Computed values

crystal  symmetry  system  method  remark  highest optical phonon frequency at Γ [cm-1]
Ta₂Cu₂Si₂AsP  P4mm, #99  -  DFT-PBEsol  without LO-TO splitting  434
SrLiAs  P6₃/mmc, #194  -  optB88-vdW  without LO-TO splitting  392
TaPt₅  C2/m, #12  biaxially strained by +1.5% in the (001) plane  DFT-PBEsol  without LO-TO splitting  180
TaAgGa2  P4/mmm  -  DFT-HSE06  without LO-TO splitting  209